Q: What does DFT (PBEsol) give for a two-dimensional crystal of MoWS$_3$Se (uniaxially strained in-plane by -1%, normal to a shortest lattice vector)?
A: The directionally averaged hole effective mass (harmonic mean) is 0.514 m_e, the strain energy is 1.246 meV atom⁻¹ and the uniaxial stress (tension positive) is -1.385 N/m.